First-principles data

1. orthorhombic O4SnZr (space group Cmmm): HSE06+D3 calculated smallest direct gap 4.08 eV, calculated density 6.21 g/cc, energy above the convex hull of competing phases 49 meV atom⁻¹
2. cubic ordered GaSb0.25As0.75 (space group P-43m): strained cells' levels (r2SCAN, without spin-orbit coupling) deformation potential Ξ of the conduction band 5.9 eV
3. trigonal BaMnO6Te (space group P312), temperature: 300, mass of: Ba, mass: 40.0: Boltzmann equation in the hybrid HSE06, with Ba's mass set to 40 (remark: without scattering by spins) HSE06 phonon thermal conductivity in the b direction at room temperature from Boltzmann transport theory with one element's mass artificially altered 13.47 W/(m·K), lattice thermal conductivity along the c axis at room temperature (BTE, HSE06) with the atomic mass of one element altered 4.59 W/(m·K)
4. monoclinic In2S4Sc (space group C2/m): HSE06 calculated smallest direct gap 2.70 eV, calculated fundamental gap including spin–orbit effects 2.46 eV
5. orthorhombic BeO4Y2 (space group Pnma): r2SCAN r2SCAN high-frequency relative permittivity 3.53
6. monoclinic CuO12V5 (space group C2): r2SCAN+U with independent particles and r2SCAN+U's gap, at long wavelengths static birefringence Δn (IPA) 0.367, static refractive index in the independent-particle approximation 2.62
7. CaCrO3 (space group Pnma): r2SCAN+U, Reuss's bound at 300 K Reuss-averaged bulk modulus at room temperature from r2SCAN with a Hubbard U correction 184.6 GPa [experiment: bulk modulus = 189 GPa (perovskite, 298 K, high-pressure x-ray diffraction)]
8. monoclinic AsSc5Te5 (space group C2/m): r2SCAN+rVV10 E_form -1.45 eV per atom
9. tetragonal La3N11Si6 (space group P4bm): HSE06 E_form -1.42 eV per atom
10. tetragonal Ca3SnTe4 (space group P4/mmm): HSE06 calculated E_g 1.00 eV
11. brownmillerite Al2Ca2O5, wavelength: 193, thickness: 2000, diameter: 80, bias: 5, gap: G0W0, bands: semilocal: a photodiode's simulation (drift-diffusion, with G0W0's gap and AMSET on r2SCAN's bands) photodiode 3 dB bandwidth 2.39 GHz, photodiode quantum efficiency (QE) at 193 nm 0.00 %, η × f_3dB 0.00 GHz, saturation current density J_sat 625.6 A/cm²
12. rhombohedral Ba2C6CaN6O6 (space group R-3): HSE06+D3 E_form -1.38 eV per atom
13. Na2Au2Sn (space group C2/c), (11-1) surface: r2SCAN work function φ 3.42 eV
14. TiV15O24 (space group P1): r2SCAN+U shear modulus of elasticity 92 GPa, E-modulus 243 GPa
15. cristobalite-type AsBO4, temperature: 300, mass of: B, mass: 88.9: Boltzmann equation in r2SCAN, with B's mass set to 88.9 off-diagonal share of the phonon thermal conductivity at room temperature from r2SCAN Boltzmann transport with one atomic species assigned a different mass 0.28 %, four-phonon contribution to the total scattering rate of heat-carrying phonons at room temperature with one element's mass modified (BTE, r2SCAN) 9.4 %, phonon mean free path at 50% cumulative lattice thermal conductivity at room temperature (BTE, r2SCAN, one element's mass changed) 72.7 nm, BTE-calculated LTC along the a axis at room temperature using r2SCAN with one element assigned a different mass 36.04 W/(m·K), κ_l,b (300 K, BTE, r2SCAN, mass substitution on one element) 36.04 W/(m·K), lattice thermal conductivity along the c axis at room temperature (BTE, r2SCAN, one element's mass modified) 30.71 W/(m·K)
16. orthorhombic AlNOZn (space group Pca2_1): HSE06+D3 net spin moment 0.00 μB per atom
17. Hg5Re2O10 (space group P21/c): Meep, on r2SCAN+rVV10 with the gap of HSE06 metalens zone efficiency at 633 nm 50.7 %
18. CuCdGaS3 (space group C2221): HSE06 ε_inf 5.89, lowest optical phonon frequency ω_opt(Γ) 60 cm^-1, maximum phonon frequency ω_max at Γ (with NAC) 372 cm^-1
19. tetragonal CuRhS4Sn (space group P4_122): r2SCAN net spin moment 0.00 μB per atom
20. Al2Te2Se (space group Cc): derived from AMSET without the carriers' screening of phonons (r2SCAN's bands fitted to HSE06's, with spin-orbit coupling), and from the phonons' Boltzmann equation (r2SCAN+rVV10) maximum p-type thermoelectric figure of merit at 600 K (κ_L scaled from 300 K) 0.146
21. tetragonal HgSb2 (space group I4_122): r2SCAN+rVV10 V/N 31.9 A^3/atom
22. rhombohedral In3Se4 (space group R-3m), compare: mixture: RPBE RPBE equilibrium volume 31.15 A^3/atom, E_form (GGA-RPBE) -0.448 eV per atom
23. orthorhombic Ge2Y (space group Cmmm): r2SCAN, for the best-conducting or the mean polarisation (remark: above a zero of ε1 at 1.28 eV that is too damped to count) lowest plasmon energy for the electric field along the most conductive direction or averaged over directions 15.88 eV
24. orthorhombic AuSZr3 (space group Cmcm): r2SCAN V/N 20.2 A^3/atom
25. cubic Cl3La3Ni (space group I4_132): r2SCAN+rVV10 calculated density 4.82 g/cc, cohesive energy per atom 4.82 eV per atom, electronic DOS g(E_F) 0.523 per eV per atom
26. monoclinic Cu2Ga2STe3 (space group C2): Boltzmann equation in r2SCAN relative coherence contribution to the lattice thermal conductivity at room temperature (BTE, r2SCAN) 0.94 %, κ_L anisotropy (max/min) at room temperature from the r²SCAN phonon BTE 1.08, r2SCAN BTE phonon thermal conductivity κ_ph in the direction of poorest heat conduction at room temperature 6.92 W/(m·K), mean phonon Γ/ω at room temperature (r2SCAN BTE) 1.48 %, direction-averaged lattice contribution to the thermal conductivity at room temperature from Boltzmann transport theory at the r2SCAN level 7.11 W/(m·K)
27. monoclinic Ca2O8Pd3 (space group C2/m), temperature: 300: r2SCAN+rVV10 phonon thermal conductivity κ_ph in the direction where it is highest, from the Boltzmann equation with r2SCAN at room temperature 21.92 W/(m·K), κ_L (avg., isotopically pure, 300 K, r2SCAN-BTE) 18.89 W/(m·K), four-phonon (4ph) share of scattering among the phonons responsible for heat transport at room temperature from the Peierls–Boltzmann equation in r2SCAN 3.1 %, phonon mean free path at 50% cumulative lattice thermal conductivity at room temperature (BTE, r2SCAN) 74.5 nm, r2SCAN-BTE κ_l ∥ a at room temperature 12.58 W/(m·K), r2SCAN lattice thermal conductivity κ_L in the b direction at room temperature from the phonon Boltzmann equation 21.92 W/(m·K)
28. orthorhombic Hg2S3Zn (space group Cmc2_1): HSE06 calculated smallest direct gap 1.29 eV
29. monoclinic FFeO4S (space group C2/c): Boltzmann equation in r2SCAN+U (remark: without scattering by spins) maximum-to-minimum directional phonon thermal conductivity ratio at room temperature from r²SCAN+U 2.69, lowest directional κ_L at room temperature (r²SCAN+U) 1.98 W/(m·K), average lattice thermal conductivity at room temperature from the Boltzmann transport equation with r2SCAN+U 3.87 W/(m·K)
30. Y4GeSe3 (space group I4/mmm): r2SCAN calculated density 5.66 g/cc, energy above the convex hull of competing phases -3 meV atom⁻¹, cohesive energy per atom 5.37 eV per atom, electronic DOS g(E_F) 0.33 per eV per atom
31. Ba2AuCd5 (space group Cmcm): r2SCAN net spin moment 0.00 μB per atom
32. tetragonal N4YZr4 (space group I4/m): PBEsol ρ_ph(300 K) along the most conductive axis 20.60 μΩ cm, maximum-to-minimum directional resistivity ratio 1.60, phonon-limited electrical resistivity at 77 K from the Ziman formula 2.00 μΩ cm, phonon-limited temperature coefficient of resistivity α (300 K) 0.456 % per K, electron momentum relaxation time at room temperature (Drude model) 10.3 fs, DFT-PBEsol intraband plasma frequency 4.17 eV